First-principles data

We ran ωB97M-V/SMD//B3LYP-D4 on the third transition state in the aqueous cleavage of the In-O bond of [In(OH)3-OSi(OH)3]⁻ (a cluster model of a silicate of In) by HF2⁻ (3 further explicit waters, etchant at 1 mol/L, a path on which the metal first binds the new group; at this point: 2 H transfers) (remark: continuum solvation is poor at so high a charge) and found that its Wiberg bond index of the In–O bond to the leaving group is 0.23, its charge of the central In in Knizia's intrinsic atomic orbital scheme is 1.56 e and its q_IAO(leaving O) is -0.92 e.
We ran ωB97M-V/SMD//B3LYP-D4 on the first transition state in the aqueous cleavage of the In-O bond of In(OH)2(H2O)-OZn(OH)(H2O)2 (a cluster model of an oxide of In, Ga, Zn or Sn, such as IGZO or ITO) by HF with H3O⁺ (3 further explicit waters, etchant at 1 mol/L, its parts already together, a path on which the metal first binds the new group; at this point: In-F forms) and found that its Wiberg bond index of the In–O bond to the leaving group is 0.38, its charge of the central In in Knizia's intrinsic atomic orbital scheme is 1.59 e, its q_IAO(leaving O) is -0.98 e and its In-F Wiberg bond order (forming bond) is 0.11.